First-principles data

Task: estimate the r2SCAN result for orthorhombic IrSbS in Pca2_1, no. 29.
Answer: G 98 GPa and Young's modulus 242 GPa

Task: estimate the r2SCAN result for orthorhombic BaGa4O7 in Pnma, no. 62.
Answer: G 26 GPa and Young's modulus 66 GPa

Q: What does r2SCAN give for tetragonal NaFe2Si2 in I4/mmm, no. 139?
A: The G is 41 GPa and the Young's modulus is 108 GPa.

Task: estimate the r2SCAN+rVV10 result for orthorhombic Na2MnS2 in Ibam, no. 72.
Answer: G 18 GPa and Young's modulus 45 GPa

Task: estimate the r2SCAN+rVV10 result for hexagonal Sr3SbBO3 in P6_3/mmc, no. 194.
Answer: G 40 GPa and Young's modulus 98 GPa

Q: What does r2SCAN give for Dy2Pd2Ga in C2/c?
A: The G is 29 GPa and the Young's modulus is 79 GPa.

Experimentally, ZrO2 (P42/nmc) has a Young's modulus of 200 GPa (TZP ceramic). Experimentally, ZrO2 (monoclinic, P21/c) has a shear modulus of 97 GPa (polycrystal, extrapolated to zero porosity).
Q: What does r2SCAN give for tetragonal zirconia?
A: The G is 70.7 GPa and the Young's modulus is 188 GPa.

Q: What does r2SCAN give for rhombohedral ZnCoF6 in R-3, no. 148?
A: The G is 32 GPa and the Young's modulus is 70 GPa.

Q: What does r2SCAN+rVV10 give for Zn3Al2Te6 in C2?
A: The G is 23 GPa and the Young's modulus is 58 GPa.

Q: What does r2SCAN give for orthorhombic Na3BeAlSi2O8 in P2_12_12, no. 18?
A: The G is 52 GPa and the Young's modulus is 128 GPa.

Q: What does r2SCAN give for monoclinic PmS2 in P2_1/c, no. 14?
A: The G is 45 GPa and the Young's modulus is 113 GPa.

Q: What does r2SCAN+rVV10 give for CaB2C6 in P6/mmm?
A: The G is 82 GPa and the Young's modulus is 207 GPa.

Task: estimate the r2SCAN result for MgPd2In3 in P-4m2.
Answer: G 24 GPa and Young's modulus 65 GPa

Q: What does r2SCAN+rVV10 give for LiZn3Se4 in I-42m?
A: The G is 12 GPa and the Young's modulus is 32 GPa.

Q: What does r2SCAN give for orthorhombic LaCo5Ge3 in Pnma, no. 62?
A: The G is 59 GPa and the Young's modulus is 152 GPa.

Task: estimate the r2SCAN result for orthorhombic TaPt2 in Cmcm, no. 63.
Answer: G 85 GPa and Young's modulus 231 GPa